Calculated properties

FrYO₂ (francium yttrium oxide) (#194), (112̄0) facet, slab thickness = 5.3 Å by DFT (PBEsol) => surface energy σ 0.77 J m-2
MgNiSi (P4/nmm), (100) surface, 7.7 Å film by DFT (PBEsol) => DOS within ~0.2 eV of E_F 0.451 states/eV per atom